First-principles data

YCaSeS [P4mm], 4 + 4 superlattice by r2SCAN -> calculated density 4.287 g/cm3, mean NN distance 2.808 Å, lattice parameter a 4.036 Å, unit cell dimension c 22.82 Å, mean nearest-neighbour (NN) distance of selenium for a coordination number of 6 2.877 Å, mean nearest-neighbour (NN) distance of sulfur for a coordination number of 6 2.831 Å
lead sulfide PbS₂ [Pnnm] by GW (G₀W₀@HSE06) -> energy at which optical absorption first reaches 10 per micrometre 2.032 eV, reflectance at 589 nm 32.73 %, RI at 589 nm 3.523, extinction coefficient at 589 nm 0.701, RI at 193 nm 1.840, extinction coefficient at 193 nm 1.748
TiRh2 [C2/m] by HSE06 -> density of states within about 0.4 eV of the Fermi energy 0.528 states/eV per atom
ordered CaGe₀.₅Si₀.₅N₂ [I4̄] by revTPSS -> CBM effective mass 0.33 m0
ordered HfTa₀.₅Nb₀.₅Cr₄ [P4̄m2], 2 + 2 superlattice by PBEsol -> enthalpy of formation -0.1 eV per atom
Hf₄Y₂C₃N₃ [P2/m], 1 + 1 superlattice by AM05 (remark: doubtful: it includes the strain energy of another functional's geometry) -> enthalpy of formation -1.5 eV per atom
EuCuSeF [P4/nmm] by r2SCAN -> net spin moment 1.7 Bohr magnetons per atom
intermetallic MgHfZr [P2₁/m], 2 + 2 superlattice by PET-MAD-S 1.6 (machine-learned potential) -> arithmetic mean of the Voigt and Reuss shear moduli 30.04 GPa, E_VRH 78.00 GPa, ν_H 0.298, longitudinal wave velocity of the polycrystalline aggregate 3.847 km s⁻¹, isotropic aggregate V_S 2.063 km s⁻¹, elastic-constant Debye temperature T_D 241.0 K
intermetallic MnCuCo₄Sn₂ [P4/mmm], 1 + 1 superlattice by SevenNet-l3i5 (machine-learned potential) -> arithmetic mean of the Voigt and Reuss shear moduli 49.32 GPa, E_VRH 132.0 GPa, stiffness matrix element C11 181.7 GPa, stiffness matrix element C12 97.32 GPa, stiffness matrix element C13 123.2 GPa, stiffness matrix element C33 173.2 GPa
silver bismuth antimonide Ag₂BiSb [Pmma], 1 + 1 superlattice by PBEsol (remark: doubtful) -> reflectance at 589 nm 72.57 %, RI at 589 nm 1.988, extinction coefficient at 589 nm 4.479
intermetallic FeRuAl₂ [P4/mmm] by SevenNet-l3i5 (machine-learned potential) -> bulk modulus K 168 GPa
intermetallic PdAu [R3̄m], 4 + 4 superlattice by PET-OMat-S (machine-learned potential) -> mean atomic volume 17 Å^3/atom
lanthanum aluminum telluride LaAlTe₂ [Pm] by PET-OMAD-S (machine-learned potential) -> mean atomic volume 28 Å^3/atom
MoPt2-type Pt₂W by PET-MAD-S 1.6 (machine-learned potential) -> mean atomic volume 15 Å^3/atom
praseodymium iron germanide PrFeGe₃ [I4mm] by r2SCAN -> density of states within about 0.4 eV of the Fermi energy 0.743 states/eV per atom, spin polarization P close to the Fermi level 23.67 %, maximum spin magnetic moment on a single atom 1.852 μ_B
lanthanum scandium arsenide LaSc₃As₄ [Cmmm] by r2SCAN -> mean atomic volume 23 Å^3/atom